Simulation summary

| Compound | Symmetry | Method | Remark | Formation energy [eV/atom] |
|---|---|---|---|---|
| ordered Ge0.5Sn0.5Ta2C2 | P3m1 | MACE-MPA-0 (machine-learned potential) | - | 0.1 |
| LiMgBi | P4/nmm | PBE+D3(BJ) | - | -0.4 |
| TaTiMoP3 | P3m1 | r2SCAN | doubtful: it includes the strain energy of another functional's geometry | -0.9 |
| CoPtSi2 | P4/mmm | PBE | doubtful: it includes the strain energy of another functional's geometry | -0.2 |